First-principles data

When a two-dimensional (2D) nanosheet of WSeTe (two layers, turned 180°, Se over a hollow) is calculated with vdW-DF-cx, the calculated smallest valence-to-conduction band gap at the same k-point is 0.729 eV.
We ran PBE on trigonal CrFeCN (P3m1, no. 156) (4 + 4 superlattice) and found that its magnetization M is 0.74 μB/atom.
When a two-dimensional (2D) nanosheet of SbBiSeTe2 (two layers, parallel, Te over Te) is calculated with HSE06 (remark: doubtful), the electron affinity χ is 4.24 eV.
We ran PBEsol on orthorhombic TaWSi2C4 (P2221, no. 17) (2 + 2 superlattice) and found that its E_form is 0.30 eV atom⁻¹.